Computed values

Q: What does DFT (r2SCAN) give for Na on BeTe(001)?
A: The energy per unit interface area is -1.80 J m⁻².

Task: estimate the r²SCAN+rVV10 with HSE06 band edges result for ZrSe3 on HgI2.
Answer: conduction band discontinuity ΔEc (positive if higher in ZrSe3) -0.666 eV

Task: estimate the r²SCAN+rVV10 result for Pnma SrHfO3(001) on Cmc21 BaMgF4(010).
Answer: work of interfacial separation 1.01 J m⁻², shortest nearest-neighbour distance across the interface 2.42 angstrom and interface dipole barrier -0.212 eV

Q: What does r²SCAN+rVV10 with HSE06 band edges give for P42/nmc HgI2(001) on I23 Bi12GeO20(100)?
A: The valence band discontinuity ΔEv (positive if higher in HgI2) is 0.182 eV and the conduction band discontinuity ΔEc (positive if higher in HgI2) is -1.42 eV.